Computed values

Formula, Method, Transition-state Co–P bond length for the bond being broken [Å], Modulus of the imaginary harmonic frequency of the transition structure on a rigid slab [cm^-1], Total net Bader charge of the adsorbed species in the TS geometry [e], ZPVE correction to the forward barrier height [eV]
the reaction Co(PF3)2* → Co(PF3)* + PF3* on Si-terminated CoSi2(111), rev-vdW-DF2, 2.65, 83, -0.54, -0.03